Calculated properties

When Fe2Si (diiron silicide) (P-3m1) is calculated with DFT (r2SCAN) (remark: doubtful), the lowest optical phonon at the zone centre (negative if imaginary) is 223.4 cm⁻¹. We ran SevenNet-l3i5 (machine-learned potential) on intermetallic ScIr2Ga (Fm-3m) (+2% biaxial strain in the (110) plane) and found that its lowest optical phonon at the zone centre (negative if imaginary) is 98.37 cm⁻¹.